Task: estimate the B3LYP-D4/C-PCM with no outer waters result for C₉H₇NO(aq) (singlet, protonated at phenolic O; ligand, in any protonation state: 8-hydroxyquinolinate).
Answer: highest harmonic wavenumber 3600 cm-1